Calculated properties

Q: What does r²SCAN give for CaCu6O8 (Fm-3m)?
A: The vib. free energy (50 K) is 65 meV per atom, the vib. free energy (100 K) is 63 meV per atom, the vib. free energy (200 K) is 55 meV per atom, the vib. free energy (298 K) is 40 meV per atom, the vib. free energy (600 K) is -44 meV per atom and the vib. free energy (1000 K) is -210 meV per atom.

Q: What does r2SCAN+U and HSE06 give for MgCrF5 (C2/c)?
A: The high-frequency dielectric constant ε∞ is 2.18, the phonon contribution to the static permittivity is 9.24, the refractive index (RI) is 1.48, the birefringence δ is 0.017, the reflectivity below the band gap is 0.037 and the electronic polarizability αe is 5.64 Å³ per formula unit.

Q: What does r2SCAN+rVV10 give for GeTe6Ti (C2/m)?
A: The volume is 29.8 A^3/atom.

Q: What does HSE06 + spin-orbit coupling give for p-type conduction in Ag2GeTe3 (Cc)?
A: The maximum power factor divided by relaxation time at 300 K is 4.9 ×10¹⁰ W/(m K² s), the maximum power factor divided by relaxation time at 600 K is 16 ×10¹⁰ W/(m K² s) and the maximum power factor divided by relaxation time at 900 K is 27 ×10¹⁰ W/(m K² s).